First-principles data

compound; case; functional; remark; core-level Zr 3d5/2 binding energy (from the vacuum level of the adsorbate-free surface, calibrated to one measured line) [eV]
ZrO2(-111) (monoclinic, hydroxylated, bridging OH at 4.5 nm⁻²); Zr atom (bonded to 4 N, and to 2 O of the surface) of intact adsorbed Zr(NEtMe)4, adsorbed at an areal density of 0.75/nm²; PBEsol ΔSCF on r²SCAN+rVV10 geometries; "its lab check passed, but had no case like this; its calibration, in a metal, may not carry over; a bond of the surface opens; less sure for a transition metal in a compound"; 185.39
TMS-functionalized α-cristobalite SiO2(101) with 2.4 O-TMS and 2.4 OH per nm²; "Zr atom (in a molecule with no bond to the surface; bonded to 4 N) of intact adsorbed Zr(NEtMe)4, adsorbed at an areal density of 0.61/nm²"; HSE06 ΔSCF on r²SCAN+rVV10 geometries; "its lab check passed, but had no case like this; one of several forms of this termination; its calibration, in a metal, may not carry over; less sure for a transition metal in a compound"; 184.54
chlorinated α-Al2O3(0001) surface holding 5.1 bridging OH and 5.1 terminal Cl per nm²; "Zr atom (in C6H18N3Zr; bonded to 3 N, and to O and Cl of the surface) of the adsorbed product of the step O-H* + Zr(NMe2)4 → O-Zr(NMe2)3* + HNMe2, adsorbed at an areal density of 0.73/nm²"; PBEsol ΔSCF on r²SCAN+rVV10 geometries; "its lab check passed, but had no case like this; its calibration, in a metal, may not carry over; the product may have lower forms; less sure for a transition metal in a compound"; 188.12